Al2GeSiO7 (space group Cm) / MACE-MPA-0 (machine-learned potential) / energy of formation -2.7 eV/atom
SnGeSSe3 (space group P3m1) / PET-MAD-S 1.6+D3(BJ) (machine-learned potential) / energy of formation -0.3 eV/atom